Calculated properties

r²SCAN run on ordered Si₀.₅Ge₀.₅ (R3m) finished: energy of formation = 0.0 eV/atom
SCAN run on MgTiRh₄Zn₂ (P4/mmm) (remark: doubtful: it includes the strain energy of another functional's geometry) finished: energy of formation = -0.7 eV/atom
r²SCAN run on Ba₃Mn₂S₆ (I4/mmm), spins ferromagnetic (remark: doubtful: it includes the strain energy of another functional's geometry) finished: energy of formation = -1.7 eV/atom
HSE run on LiMnBi (P4/nmm) (remark: doubtful: it includes the strain energy of another functional's geometry) finished: energy of formation = -0.3 eV/atom
r²SCAN run on RhCoNi₂Ag₂ (Cm) (remark: doubtful: it relaxed to a cell whose proportions differ from the given one's by over 8%) finished: energy of formation = 0.2 eV/atom
r²SCAN run on Sr₄PBiSe (I4mm) finished: energy of formation = -1.2 eV/atom
r2SCAN+D3(BJ) run on NaGaSSe (P3m1) finished: energy of formation = -0.2 eV/atom
MACE-MPA-0 (machine-learned potential) run on Pb₇Sn₂ (P3̄1m) finished: energy of formation = 0.0 eV/atom